Ga2Te3 in Fd-3, cubic / HSE06 hybrid DFT / calculated band gap E_g: 1.15 eV; vs observed: Ga2Te3 (sphalerite, F-43m): band gap 1.35 eV (298 K)
LiAgF4 in Cmc21, orthorhombic / DD-r²SCANH with spin-orbit coupling / calculated band gap E_g: 5.33 eV
Hf3Te2 in I4/mmm, tetragonal / r²SCAN+rVV10 / compression modulus: 56 GPa
Hf5BN3 in P3m1, trigonal / r2SCAN meta-GGA / decomposition energy (negative if stable): 52 meV per atom / D(E_F): 0.24 per eV per atom
PdCu2Zn5 in I4/mmm, tetragonal / r2SCAN meta-GGA / atomic volume: 13.2 A^3/atom
BaLaGaHfO6 (11-23) surface in R3, rhombohedral / r2SCAN meta-GGA / surface energy: 1.15 J/m^2
LiSbF6 in R-3 / HSE06 hybrid DFT / calculated E_g (direct): 7.76 eV
LiBa4BiTe3 in Pnma, (011) surface / r²SCAN+rVV10 / surface energy: 0.58 J/m^2
GeWO5 in P4/n, tetragonal / HSE06 hybrid DFT / calculated band gap E_g: 4.82 eV
ScZr11N16 in Pm, monoclinic / r2SCAN meta-GGA / compression modulus: 211 GPa
MgS in P4/m, tetragonal / r²SCANh / crystallographic density D_x: 2.57 g/cm³ / decomposition energy (negative if stable): 49 meV per atom; vs observed: MgS (Fm-3m): density 2.68 g/cm³ (pycnometry)
TlNbO3 in P4mm, tetragonal / r2SCAN meta-GGA / crystallographic density D_x: 7.12 g/cm³ / cohesive energy per atom: 5.68 eV per atom
Sr3Al2O6 in I4/mmm, tetragonal / r2SCAN meta-GGA / compression modulus: 134 GPa
TiSi2N4 in P-3m1, trigonal, neutral nitrogen-site vacancy / r2SCAN meta-GGA / change in total cell magnetization due to one vacancy: 0.00 Bohr magnetons
Zn2InSbN4 in Pmn21, orthorhombic / r²SCAN+rVV10 / formation energy: -0.08 eV per atom
Ti3TcRu2 in Cmmm, orthorhombic / r2SCAN meta-GGA / G-modulus: 108 GPa / modulus of elasticity: 279 GPa
Ca6Bi2S9 in Cmcm / G0W0 with spin-orbit coupling / calculated band gap E_g: 2.51 eV
LaSc8Mg23 in P4/mmm / r2SCAN meta-GGA / crystallographic density D_x: 2.36 g/cm³ / decomposition energy (negative if stable): 27 meV per atom / cohesive energy per atom: 2.38 eV per atom / D(E_F): 0.75 per eV per atom
FeB2 in P213, cubic / r2SCAN meta-GGA / net spin moment: 0.00 μ_B/atom
Ni2AuSn4 in R-3m, (10-11) surface / RPBE / CH3 adsorption energy (RPBE): 0.83 eV
Ni2Si (01-11) surface in P-3m1, trigonal, treated as non-magnetic / r2SCAN meta-GGA / work function Φ: 4.98 eV; vs observed: Ni2Si (Pnma): work function 4.79 eV (polycrystal)
Ag21Cd3Si7BO32 in R3 / r2SCAN meta-GGA / atomic volume: 13.0 A^3/atom
Li2BiAsS4 (011) surface in P21, monoclinic / r²SCAN+D4 / surface energy: 0.40 J/m^2
ThAgPO in P4/nmm, tetragonal / r2SCAN meta-GGA / net spin moment: 0.00 μ_B/atom